We ran HSE06 on MoVF6 (R-3) and found that its volume is 14.1 Å³ per atom. When Ga5Al2P3Sb4 (R3m) (-3% biaxial strain in the (0001) plane) is calculated with PET-OMAD-S (machine-learned potential) (remark: without LO-TO splitting), the top optical phonon is 422 cm⁻¹. We ran r²SCAN+rVV10 on HfSn2SiO6 (R3) and found that its volume is 15.1 Å³ per atom. We ran HSE06 on Pd4PtNiMg6 (I4/mmm) (+1.6% uniaxial strain along [001]) and found that its density of states within about 0.4 eV of the Fermi level is 0.234 states/eV per atom, its energy relative to the unstrained cell is 1.070 meV/atom and its uniaxial stress, positive in tension is 1.427 GPa. When Al4MgAgLa (P4/mmm) (on the lattice of LaAgMgIn4) is calculated with HSE12s, the lowest optical phonon at the zone centre (negative if imaginary) is 41.79 cm⁻¹. When Rb4NbO4 (C2/m) is calculated with PBEsol, the lowest optical phonon at the zone centre (negative if imaginary) is -190.6 cm⁻¹. When Rh2SbAsSe2 (P2_1) is calculated with optB86b-vdW (remark: doubtful: it includes the strain energy of another functional's geometry), the energy of formation is -0.54 eV per atom. When AuAl3As2Se2 (P-4m2) is calculated with LDA, the computed smallest direct gap is 0.351 eV. When CaPb2SnTe4 (P4/mmm) (-2.4% biaxial strain in the (001) plane) is calculated with TPSS, the energy relative to the unstrained cell is 16.12 meV/atom and the mean in-plane stress, positive in tension is -3.246 GPa. When AlNaCs2Br3F3 (Fmm2) is calculated with r²SCAN+D3(BJ), the mean electronic relative permittivity is 2.526 and the long-wavelength refractive index (mean over directions) is 1.589. We ran r2SCAN on RuHfN2 (Pmma) and found that its computed band gap is 0.00 eV. When Zr3S4Te2 (P-3m1) (at 6 GPa) is calculated with LDA (remark: without LO-TO splitting), the top optical phonon is 361 cm⁻¹.